CdZnSSe (Pmm2), -1.2% biaxial strain in the (001) plane; DFT (r2SCAN); distance from Se to its farthest first-shell neighbor: 2.624 Å; perpendicular strain ε_⊥ along the (001) normal: 1.535 %
Cd6Te5Se (No. 8), +0.75% biaxial strain parallel to (010); hybrid DFT (HSE06); distance from Se to its farthest first-shell neighbor: 2.731 Å; perpendicular strain ε_⊥ along the (010) normal: -0.696 %
Zr3TiSe2Te6 (No. 10), +1% biaxial strain parallel to (001); r2SCAN+D3(BJ); distance from Se to its farthest first-shell neighbor: 2.712 Å; perpendicular strain ε_⊥ along the (001) normal: -0.469 %
Ti3Se2S4 (No. 12), under 2 GPa; r2SCAN+D3(BJ); distance from Se to its farthest first-shell neighbor: 2.535 Å; ΔV/V_0: -4.991 %
Li2GeSe3 (Imm2), +1% biaxial strain in the (001) plane; hybrid DFT (HSE06); distance from Se to its farthest first-shell neighbor: 2.641 Å; perpendicular strain ε_⊥ along the (001) normal: -1.108 %
Ba6Se3TeS2 (No. 12), -3% biaxial strain parallel to (001); DFT (r2SCAN); distance from Se to its farthest first-shell neighbor: 3.346 Å; perpendicular strain ε_⊥ along the (001) normal: 1.998 %
TiSn2Se6 (No. 12), -1.2% [010] uniaxial strain; r2SCAN+D3(BJ); distance from Se to its farthest first-shell neighbor: 2.747 Å; mean ε_trans: 0.357 %
Ag2Ga2SeSTe2 (No. 5), +0.5% biaxial strain parallel to (001); hybrid DFT (HSE06); distance from Se to its farthest first-shell neighbor: 2.765 Å; perpendicular strain ε_⊥ along the (001) normal: -0.552 %
CdZn4Se4Te (No. 44), under 0.5 GPa; hybrid DFT (HSE06); distance from Se to its farthest first-shell neighbor: 2.635 Å; ΔV/V_0: -0.862 %
Mo2SSe2Te (No. 6), +2% biaxial strain parallel to (001); HSE06+D3; distance from Se to its farthest first-shell neighbor: 2.534 Å; perpendicular strain ε_⊥ along the (001) normal: -1.208 %
gamma-Sr2GeSe4, -1.5% biaxial strain parallel to (001); DFT (r2SCAN); distance from Se to its farthest first-shell neighbor: 2.376 Å; perpendicular strain ε_⊥ along the (001) normal: 1.055 %
SnSe (No. 42), under 2 GPa; rVV10; distance from Se to its farthest first-shell neighbor: 3.012 Å; ΔV/V_0: -5.972 %
InGa2Te2Se (No. 8), +3% biaxial strain parallel to (001); r2SCAN+D3(BJ); distance from Se to its farthest first-shell neighbor: 2.681 Å; perpendicular strain ε_⊥ along the (001) normal: -1.511 %
Mg2ZnCdSe4 (No. 8), +1% biaxial strain parallel to (010); DFT (r2SCAN); distance from Se to its farthest first-shell neighbor: 2.667 Å; perpendicular strain ε_⊥ along the (010) normal: -0.855 %
Ca6S5Se (C2/m), at 2 GPa; DFT (r2SCAN); distance from Se to its farthest first-shell neighbor: 2.885 Å; ΔV/V_0: -3.075 %
Hg2ZnSeTe2 (No. 44), -3.6% [100] uniaxial strain; DFT (r2SCAN); distance from Se to its farthest first-shell neighbor: 2.698 Å; mean ε_trans: 1.167 %
ScSb2Se2S2Br (No. 12), +2% [010] uniaxial strain; r2SCAN+D3(BJ); distance from Se to its farthest first-shell neighbor: 2.691 Å; mean ε_trans: -0.856 %
CdHg5Se2Te4 (No. 8), under 1 GPa; DFT (r2SCAN); distance from Se to its farthest first-shell neighbor: 2.713 Å; ΔV/V_0: -2.180 %
Pb6SSe5 (No. 12), +1% biaxial strain parallel to (100); hybrid DFT (HSE06); distance from Se to its farthest first-shell neighbor: 3.142 Å; perpendicular strain ε_⊥ along the (100) normal: -1.015 %
TiSn3Se8 (No. 10), +2.4% [100] uniaxial strain; r2SCAN+D3(BJ); distance from Se to its farthest first-shell neighbor: 2.770 Å; mean ε_trans: -0.804 %
Sn3S4Se2 (No. 12), -3% [010] uniaxial strain; r2SCAN+D3(BJ); distance from Se to its farthest first-shell neighbor: 2.712 Å; mean ε_trans: 0.768 %
Ta2Se3 (P21/m), -3% biaxial strain in the (010) plane; DFT (r2SCAN); distance from Se to its farthest first-shell neighbor: 2.911 Å; perpendicular strain ε_⊥ along the (010) normal: 2.264 %
Hg2Cd2Se3Te (Pm), +1.5% biaxial strain in the (100) plane; DFT (r2SCAN); distance from Se to its farthest first-shell neighbor: 2.730 Å; perpendicular strain ε_⊥ along the (100) normal: -1.268 %
Y4AsP2Se (No. 10), +1.5% biaxial strain parallel to (001); DFT (r2SCAN); distance from Se to its farthest first-shell neighbor: 2.954 Å; perpendicular strain ε_⊥ along the (001) normal: -1.095 %
Zr2SSe2Te (No. 6), +2.4% [001] uniaxial strain; r2SCAN+D3(BJ); distance from Se to its farthest first-shell neighbor: 2.712 Å; mean ε_trans: -0.468 %
ZrIr2SSe5 (Cm), at 4.5 GPa; r2SCAN+rVV10; distance from Se to its farthest first-shell neighbor: 2.661 Å; ΔV/V_0: -8.417 %
AgGaSe2O8 (No. 12), -1% biaxial strain parallel to (001); DFT (r2SCAN); distance from Se to its farthest first-shell neighbor: 1.667 Å; perpendicular strain ε_⊥ along the (001) normal: 0.791 %
FrAgCu2Se2 (C2/m), +1% biaxial strain in the (010) plane; DFT (r2SCAN); distance from Se to its farthest first-shell neighbor: 2.541 Å
NaSr2AcTe2Se2 (No. 10), +2% [010] uniaxial strain; DFT (r2SCAN); distance from Se to its farthest first-shell neighbor: 3.373 Å; mean ε_trans: -0.492 %
MgZn3S3Se (No. 38), -2% biaxial strain parallel to (001); DFT (r2SCAN); distance from Se to its farthest first-shell neighbor: 2.446 Å; perpendicular strain ε_⊥ along the (001) normal: 2.427 %
Sc3GeSe2 (No. 71), -1.5% [100] uniaxial strain; DFT (r2SCAN); distance from Se to its farthest first-shell neighbor: 2.794 Å; mean ε_trans: 0.370 %
TeSe2 (No. 5), -1.6% [010] uniaxial strain; HSE06+D3; distance from Se to its farthest first-shell neighbor: 2.567 Å